Computed values

CrTi4NbN6 in P-3m1 was studied in PBEsol, where its lattice constant a equals 2.989 Å, its lattice constant c equals 14.52 Å, its density equals 6.213 g/cm³ and its mean distance to the nearest neighbour equals 2.094 Å.
BaSr2Ti3O9 in P-3m1 (+1% biaxial strain in the (0001) plane) was studied in r2SCAN, where its lattice constant a equals 5.633 Å, its lattice constant c equals 6.786 Å, its density equals 5.345 g/cm³, its mean distance to the nearest neighbour equals 2.138 Å, its shortest distance from O to its first shell of neighbours equals 1.977 Å and its longest distance from O to its first shell of neighbours equals 1.986 Å.